Calculated properties

Calculations on ordered AlAs0.5Sb0.5 in I-42d with r²SCAN (remark: doubtful) yield an effective mass of electrons of 0.33 m0.
Calculations on LuNbS2O2 in C2 with r²SCAN+D3(BJ) (remark: doubtful) yield an effective mass of electrons of 1.00 m0.
With PBEsol+D3, we obtain for ordered Mg0.25Cd0.5Zn0.25Te in Cm an effective mass of electrons of 0.10 m0.
Calculations on ordered Mg0.2Zn0.8Se0.6Te0.4 in Cm with r²SCAN yield an effective mass of electrons of 0.14 m0.
With WC, we obtain for AgMg2InO4 in I-42m an effective mass of electrons of 0.19 m0.
Calculations on CaSnTe2 in P4/mmm with GGA-PBEsol (remark: doubtful: the gap is so narrow that the bands may be inverted) yield an effective mass of electrons of 0.08 m0.
With GGA-PBEsol, we obtain for SrZn2F6 in P-31m an effective mass of electrons of 0.53 m0.
Calculations on LiVO3 in Cm with LDA+U (remark: doubtful) yield an effective mass of electrons of 1.90 m0.
Calculations on Ba3Mg3Sb2AsH3 in R3 with N12 (remark: doubtful) yield an effective mass of electrons of 0.30 m0.
With GAM, we obtain for Be2CdZnSe4 in P3m1 an effective mass of electrons of 0.15 m0.
With GGA-PBEsol, we obtain for SrPbBr2Cl2 in P-4m2 an effective mass of electrons of 0.42 m0.
With HSE, we obtain for SrCu2GeS2Se2 in C2 an effective mass of electrons of 0.41 m0.